Ru(CH3CH)(ads) on Ru(10-15)
functional: rev-vdW-DF2
Bader charge on the adsorbate (net): -0.25 e
adsorption-induced work function change at a coverage of one adsorbate per 1.35 nm²: -0.30 eV
highest harmonic vibrational frequency of the adsorbate: 2998 cm^-1

CHCCHCCH adsorbed on Mo(321)
functional: rev-vdW-DF2
Bader charge on the adsorbate (net): -2.15 e
adsorption-induced work function change at a coverage of one adsorbate per 1.11 nm²: -0.21 eV
highest harmonic vibrational frequency of the adsorbate: 2993 cm^-1

PH3 on the α-cristobalite SiO2(101) facet with 4.9 Si–CH3 moieties per nm², non-dissociative adsorption, θ = 0.61 nm⁻²
functional: r2SCAN+rVV10
Bader charge on the adsorbate (net, positive for electron loss): 0.00 e
adsorption-induced vacuum level shift: 0.09 eV